DFT results

a 4-atom Au cluster on bare β-Mo2N(001), lowest form found, unreacted with the surface; RPBE (remark: the same calculation in r2SCAN+rVV10 missed its lab check); binding energy per atom against isolated adatoms (positive if bound): -0.15 eV; energy per atom relative to the bulk metal: -0.30 eV; binding energy per atom against free atoms (positive if bound): 2.76 eV; energy to split into adsorbed clusters of 2 and 2 atoms: 1.78 eV
Ba-doped tetragonal (P42/nmc) HfO2 with Ba on 6.25% of cation sites and compensating vacancies on 3.12% of O sites, 0% biaxial strain relative to the polar phase's (001) plane, lowest-energy orientation for this phase, one Hf30Ba2O62 SQS cell; r2SCAN+rVV10 (remark: not checked against measurements; the tetragonal cell is distorted, and is tetragonal only on average); shortest edge of the pseudocubic cell: 5.013 Å; middle edge of the pseudocubic cell: 5.108 Å; longest edge of the pseudocubic cell: 5.278 Å
wurtzite Al0.67Sc0.33N with Gd on 4.17% of the cation sites, stress-free, one quasi-random Al30Sc16Gd2N48 cell, uniform polarization reversal through the layered hexagonal structure; r2SCAN+rVV10 (remark: not checked against measurements); switching barrier: 98.3 meV per formula unit; energy of the reversed state relative to the start, with the dopants left in place: 2.2 meV per formula unit
amorphous InGaZnO4 cooled from the melt at 3 K/ps, Zn atom (neighbours O at 1.90, 1.94, 1.99 and 2.33 Å; H at 1.81 Å; nearest metal Zn at 2.78 Å; 1.81 Å from the defect) at interstitial H (charge 0; as H on metal; nearest metals Zn at 1.8 Å, Zn at 2.1 Å, In at 2.6 Å, Zn at 2.8 Å and In at 3.1 Å); r2SCAN meta-GGA (remark: a learned potential made the glass; the structure isn't a minimum in HSE06; the isotropic part lacks core polarization; this form is never the stable one in HSE06); isotropic ⁶⁷Zn hyperfine coupling: -37.4 MHz; principal ⁶⁷Zn hyperfine value (smallest in size): -17.2 MHz; principal ⁶⁷Zn hyperfine value (middle in size): -46.4 MHz; principal ⁶⁷Zn hyperfine value (largest in size): -48.6 MHz
P21/c Hf0.5Zr0.5O2 with 6.25% of the cations replaced by Ca and 6.25% by W, zero stress, one Hf14Zr14Ca2W2O64 special quasirandom structure (SQS); DFT (PBEsol) (remark: not checked against measurements); shortest edge of the pseudocubic cell: 5.121 Å; middle edge of the pseudocubic cell: 5.198 Å; longest edge of the pseudocubic cell: 5.282 Å
zinc-blende boron phosphide, O-on-P substitution, defect charge +1, carrier-phonon scattering not included; r2SCAN + T-matrix and Boltzmann transport (remark: this method missed its lab check on dopants that give free carriers); threshold defect concentration (lowering the lattice thermal conductivity at 300 K by 10%): 6e+18 cm⁻³; threshold defect concentration (lowering the lattice thermal conductivity at 300 K by 50%): 7.6e+19 cm⁻³
gadolinium-doped HfO2, monoclinic P21/c polymorph, 12.5% cation-site substitution, 3.12% of O sites vacant as compensation, zero stress, one Hf28Gd4O62 special quasirandom structure (SQS); r2SCAN+rVV10 (remark: not checked against measurements); shortest edge of the pseudocubic cell: 5.148 Å; middle edge of the pseudocubic cell: 5.210 Å; longest edge of the pseudocubic cell: 5.302 Å
nitrided SiO2/4H-SiC (polar faces), Si atom (bonded to 2 O at 1.56 to 1.61 Å, 1 H at 1.65 Å and 1 N at 1.66 Å; 3.0 Å from the defect's centre; 1.4 Å into the amorphous SiO2 from the interface at the Si face (0001) of 4H-SiC) at an O vacancy (charge +2; 2.0 Å into the amorphous SiO2 from the interface at the Si face (0001) of 4H-SiC) in a stack; HSE06 ΔSCF (remark: atoms' shifts narrowly missed their lab check; one small model of the interface; atoms move off their sites; the frozen core made Si's shifts 12% too large in test molecules; includes this model's interface dipole); core-level Si 2p binding-energy shift (relative to the mean line inside the 4H-SiC without the defect): 2.82 eV